First-principles data

[r2SCAN+rVV10] LiBiTe2 [Fdd2], (100) surface: ionization potential (IP) = 5.27 eV
[r2SCAN+rVV10] monoclinic HgGeS [P2_1/m], (101) surface plane: ionization potential (IP) = 4.95 eV
[r2SCAN] Ti2PoO6 [C2/m], (10-1) surface: ionization potential (IP) = 6.34 eV
[r2SCAN+rVV10] monoclinic Li3Pb2Lu3Te8 [P2/m], (101) surface plane: ionization potential (IP) = 4.38 eV
[r2SCAN] Be2Ge5N8 [Pnma], (001) surface: ionization potential (IP) = 5.85 eV
[r2SCAN] LiVO3 [P21/c], (011) surface: ionization potential (IP) = 8.50 eV
[r2SCAN] BeGeAs2 [I-42d], (110) surface: ionization potential (IP) = 5.25 eV
[r2SCAN] orthorhombic MgThSe3 [Cmcm], (130) surface plane: ionization potential (IP) = 4.72 eV
[r2SCAN] Al4CO4 [Cmc21], (010) surface: ionization potential (IP) = 5.47 eV
[r2SCAN+rVV10] tetragonal CdBe2Te3 [P4_2/mnm], (100) surface plane: ionization potential (IP) = 5.74 eV
[r2SCAN+rVV10] orthorhombic CuBe2BS4 [Pnma], (001) surface plane: ionization potential (IP) = 5.92 eV
[r2SCAN+rVV10] tetragonal TlPb2Br5 [I4/mcm], (001) surface plane: ionization potential (IP) = 6.45 eV
[r2SCAN] Ba3Bi3TaO12 [R-3m], (10-10) surface: ionization potential (IP) = 4.53 eV
[r2SCAN] monoclinic MgCd2ZnAs4 [P2_1], (001) surface plane: ionization potential (IP) = 4.74 eV
[r2SCAN+U] tetragonal MgVO2 [P4/mmm], (110) surface plane: ionization potential (IP) = 1.99 eV
[r2SCAN+rVV10] cubic SiPF7 [P2_13], (210) surface plane: ionization potential (IP) = 8.03 eV
[r2SCAN] Ge5P6 [C2/m], (100) surface: ionization potential (IP) = 5.66 eV
[r2SCAN+rVV10] orthorhombic TiOBr2 [Imm2], (010) surface plane: ionization potential (IP) = 7.08 eV
[r2SCAN] MgGeSe2 [R-3m], (10-14) surface: ionization potential (IP) = 4.52 eV
[r2SCAN] cubic Ba4MgSb3O12 [Im-3m], (110) surface plane: ionization potential (IP) = 3.95 eV
[r2SCAN] trigonal ScIn3S6 [P-31c], (30-31) surface plane: ionization potential (IP) = 6.56 eV
[r2SCAN+rVV10] hexagonal NdInO3 [P6_3cm], (11-20) surface plane (remark: 4f levels left out): ionization potential (IP) = 5.80 eV
[r2SCAN] HfW2N4 [Pnnm], (100) surface: ionization potential (IP) = 2.70 eV
[r2SCAN] tetragonal MgGa2GeN4 [I-42m], (102) surface plane: ionization potential (IP) = 5.26 eV
[r2SCAN+rVV10] rhombohedral Tl2MgTe2 [R-3m], (0001) surface plane: ionization potential (IP) = 3.43 eV
[r2SCAN] tetragonal ordered In0.2Al0.8P [I-4], (120) surface plane: ionization potential (IP) = 5.89 eV
[r2SCAN+rVV10] BiAl2S4 [P4/nnc], (100) surface: ionization potential (IP) = 6.59 eV
[r2SCAN] orthorhombic Ti2Nb2O9 [Pmmn], (110) surface plane: ionization potential (IP) = 7.28 eV
[r2SCAN] triclinic Ca3As2O6 [P-1], (010) surface plane: ionization potential (IP) = 5.64 eV
[r2SCAN] monoclinic YTiNbO6 [P2_1/c], (13-1) surface plane: ionization potential (IP) = 7.00 eV
[r2SCAN] monoclinic Ba3Ga3N5 [C2/c], (100) surface plane: ionization potential (IP) = 2.04 eV
[r2SCAN] orthorhombic Rb2Sn2O3 [Pmmn], (001) surface plane: ionization potential (IP) = 3.37 eV